formula & symmetry & system & functional & remark & result \\
\hline
ordered Hf₀.₅Ti₀.₅O₂ & I4̄m2 & +2.4% biaxial strain in the (001) plane & GGA-PBEsol & - & energy relative to the unstrained cell 12.81 meV/atom; mean in-plane stress, positive in tension 6.874 GPa \\
Sn2Si6C7Ge & P3m1 & +2.4% biaxial strain in the (0001) plane & GGA-PBE & doubtful & energy relative to the unstrained cell 14.10 meV/atom \\
AsB₄P₂Sb & Pmm2 & +2% uniaxial strain along [001] & DFT-LDA & - & energy relative to the unstrained cell 4.204 meV/atom; uniaxial stress, positive in tension 5.283 GPa \\
ordered Hf₀.₅Ti₀.₅N & Pmmn & +2.4% shear strain between [010] and [001] & SevenNet-l3i5 (machine-learned potential) & - & energy relative to the unstrained cell 1.593 meV/atom; shear stress 1.984 GPa \\
AsIn₃P₂ & Imm2 & +1.5% uniaxial strain along [100] & GGA-PBE & - & energy relative to the unstrained cell 1.439 meV/atom; uniaxial stress, positive in tension 1.111 GPa \\
Al₂B₂BaO₇ & R32 & +3% biaxial strain in the (0001) plane & CHGNet 0.3.0 (machine-learned potential) & - & energy relative to the unstrained cell 9.056 meV/atom; mean in-plane stress, positive in tension 3.538 GPa \\
niobium arsenide (Nb₃As) & Pm3̄n & +2.25% shear strain between [001] and [110] & PET-OMat-S (machine-learned potential) & - & energy relative to the unstrained cell 1.385 meV/atom; shear stress 1.143 GPa \\
ordered Zr₁.₅Ti₁.₅InC & P4̄m2 & +1.5% biaxial strain in the (001) plane & MACE-MPA-0 (machine-learned potential) & - & energy relative to the unstrained cell 5.931 meV/atom; mean in-plane stress, positive in tension 3.575 GPa \\
K3As & Fm-3m & +2% biaxial strain in the (110) plane, other dimensions held & GGA-PBEsol & - & energy relative to the unstrained cell 2.841 meV/atom; mean in-plane stress, positive in tension 0.696 GPa \\
magnesium zinc oxide (MgZn₂O₃) & C2/m & +1.6% uniaxial strain along [100], other dimensions held & PET-OMat-S (machine-learned potential) & - & energy relative to the unstrained cell 2.082 meV/atom; uniaxial stress, positive in tension 4.176 GPa \\
Na6AsPSe8 & P-4 & -1.5% biaxial strain in the (001) plane & GGA-PBE & - & energy relative to the unstrained cell 1.545 meV/atom; mean in-plane stress, positive in tension -0.548 GPa \\
niobium chromium silicide (NbCrSi) & P6̄2m & +1.6% uniaxial strain along [11-20] & PET-OMat-S (machine-learned potential) & - & energy relative to the unstrained cell 2.798 meV/atom; uniaxial stress, positive in tension 4.043 GPa \\
AsCaCdI & Pmm2 & +2% uniaxial strain along [001] & MACE-MPA-0 (machine-learned potential) & - & energy relative to the unstrained cell 0.781 meV/atom; uniaxial stress, positive in tension 0.351 GPa \\
barium yttrium niobate (Ba₂YNbO₆) & Fm3̄m & -0.75% biaxial strain in the (001) plane & GGA-PBE & - & energy relative to the unstrained cell 1.772 meV/atom; mean in-plane stress, positive in tension -2.339 GPa \\
intermetallic AgCuAl₂ & P4mm & -3% uniaxial strain along [100] & EAM (force field) & - & energy relative to the unstrained cell 4.792 meV/atom; uniaxial stress, positive in tension -3.404 GPa \\
cubic potassium chlorostannate & Fm3̄m & +0.75% biaxial strain in the (001) plane & PET-MAD-S 1.6 (machine-learned potential) & - & energy relative to the unstrained cell 0.174 meV/atom; mean in-plane stress, positive in tension 0.154 GPa \\
AlB5N6 & P-62m & +3% uniaxial strain along [1-100], other dimensions held & GFN1-xTB (tight binding) & - & energy relative to the unstrained cell 17.31 meV/atom; uniaxial stress, positive in tension 17.49 GPa \\
SnSi7 & Pm & +0.75% biaxial strain in the (100) plane & HSE03 & doubtful: it includes the strain energy of another functional's geometry & energy relative to the unstrained cell 4.022 meV/atom \\
cobalt nickel silicide (CoNi₄Si₁₀) & I4/m & +2% biaxial strain in the (001) plane & r²SCAN & doubtful & energy relative to the unstrained cell 6.740 meV/atom \\
lithium tantalum osmium oxide (Li₂TaOsO₆) & R3 & +1.2% biaxial strain in the (0001) plane & PET-OMat-S (machine-learned potential) & - & energy relative to the unstrained cell 1.897 meV/atom; mean in-plane stress, positive in tension 2.390 GPa \\
intermetallic NiZnSn₂ & P3̄m1 & -1.5% biaxial strain in the (11-20) plane & PET-OMat-S (machine-learned potential) & - & energy relative to the unstrained cell 3.639 meV/atom; mean in-plane stress, positive in tension -2.022 GPa \\
zirconium tin sulfide (ZrSn₃S₈) & R3̄m & +3% biaxial strain in the (0001) plane & GGA-PBE & - & energy relative to the unstrained cell 10.52 meV/atom; mean in-plane stress, positive in tension 2.226 GPa \\
ZrNiAl & P-62m & +2% biaxial strain in the (11-20) plane & PET-MAD-S 1.6 (machine-learned potential) & - & energy relative to the unstrained cell 7.819 meV/atom; mean in-plane stress, positive in tension 3.882 GPa \\
Al₃In₃N₅P & P3m1 & +2.4% biaxial strain in the (0001) plane, other dimensions held & r²SCAN & doubtful & energy relative to the unstrained cell 13.90 meV/atom \\
titanium niobium silicide (TiNbSi₄) & F222 & -1.5% biaxial strain in the (001) plane & PET-OMat-S (machine-learned potential) & - & energy relative to the unstrained cell 7.081 meV/atom; mean in-plane stress, positive in tension -5.269 GPa \\
t-tellurium & - & +3.6% uniaxial strain along [0001] & PBE+D3(BJ) & - & energy relative to the unstrained cell 7.222 meV/atom; uniaxial stress, positive in tension 2.102 GPa \\
hafnium nickel silicide (HfNiSi₂) & Pmn2₁ & +1% biaxial strain in the (001) plane & CHGNet 0.3.0 (machine-learned potential) & - & energy relative to the unstrained cell 1.426 meV/atom; mean in-plane stress, positive in tension 1.394 GPa \\
intermetallic Au₂Ni₃Sn₂ & C2/m & +0.75% uniaxial strain along [001] & PET-OMat-S (machine-learned potential) & - & energy relative to the unstrained cell 0.272 meV/atom; uniaxial stress, positive in tension 0.663 GPa \\
ordered Mg₀.₅Cd₀.₂₅Zn₀.₂₅O & P3m1 & +2.4% biaxial strain in the (11-20) plane & PET-OMat-S (machine-learned potential) & - & energy relative to the unstrained cell 7.833 meV/atom; mean in-plane stress, positive in tension 4.013 GPa \\
chalcopyrite CGSe & I4̄2d & +1% biaxial strain in the (001) plane & MACE-MPA-0+D3(BJ) (machine-learned potential) & - & energy relative to the unstrained cell 0.866 meV/atom; mean in-plane stress, positive in tension 0.637 GPa \\
NbWIr6 & P-6m2 & +2% uniaxial strain along [0001], other dimensions held & CHGNet 0.3.0 (machine-learned potential) & - & energy relative to the unstrained cell 6.791 meV/atom; uniaxial stress, positive in tension 7.067 GPa \\
ordered Sn₀.₂Si₀.₃Ge₀.₅ & Imm2 & -1.5% uniaxial strain along [010] & GFN1-xTB (tight binding) & - & energy relative to the unstrained cell 1.639 meV/atom; uniaxial stress, positive in tension -1.424 GPa \\